r2SCAN+rVV10 run on Cd0.875Cr0.125Se (space group No. 186), random alloy finished: mean absolute spin magnetic moment within Cr atomic spheres = 3.45 Bohr magnetons
DFT (r2SCAN) run on Ti0.25V0.75Au4 (space group No. 87), random alloy finished: mean absolute spin magnetic moment within Ti atomic spheres = 0.18 Bohr magnetons, mean absolute spin magnetic moment within V atomic spheres = 2.32 Bohr magnetons